Calculated properties

Within r2SCAN, RbLaMo2O8 (P4/nnc) (at 600 K) is found to have a phonon frequency at 50% of cumulative κ$_{lat}$ (grain size 100 nm) of 54 cm⁻¹ and a phonon frequency at 90% of cumulative κ$_{lat}$ (grain size 100 nm) of 208 cm⁻¹.
Cs2Li2TiO4 (P-1) (at 300 K) was studied in r2SCAN, where its phonon frequency at 50% of cumulative κ$_{lat}$ (grain size 100 nm) equals 36 cm⁻¹ and its phonon frequency at 90% of cumulative κ$_{lat}$ (grain size 100 nm) equals 290 cm⁻¹.
Li$_{4}$GeO$_{4}$ (Cmcm) (at a temperature of 300 K) was studied in r2SCAN, where its phonon frequency at 50% of cumulative κ$_{lat}$ (grain size 100 nm) equals 113 cm⁻¹ and its phonon frequency at 90% of cumulative κ$_{lat}$ (grain size 100 nm) equals 291 cm⁻¹.
Within r2SCAN, La$_{3}$BeInS$_{7}$ (P6$_{3}$) (at a temperature of 300 K) is found to have a phonon frequency at 50% of cumulative κ$_{lat}$ (grain size 100 nm) of 41 cm⁻¹ and a phonon frequency at 90% of cumulative κ$_{lat}$ (grain size 100 nm) of 138 cm⁻¹.